| Compound | Space group | Theory | Result |
|---|---|---|---|
| Mg₃Rh₃Bi | R3̄m, rhombohedral | DFT-r2SCAN | lattice constant a 8.908 Å; c-axis length 5.407 Å |
| Sr₅Sn₃ | Fmmm, orthorhombic | DFT-r2SCAN | lattice constant a 12.17 Å; cell parameter along the b axis 12.17 Å; c-axis length 16.44 Å |